DFT results

Crystal	Theory	Remark	ΦBn [eV]	ΦBp [eV]
Cu₂GeTe₃(010) [Imm2] deposited on MoSe₂(0001) [P6₃/mmc]	r2SCAN+rVV10 with HSE06 band edges	this method failed a lab check: a barrier's change between two metals on one substrate	0.74	0.66
Hf₃Si₂(111) [P4/mbm] deposited on RuP₂(001) [Pnnm]	r2SCAN+rVV10 with HSE06 band edges	this method failed a lab check: a barrier's change between two metals on one substrate	0.43	0.61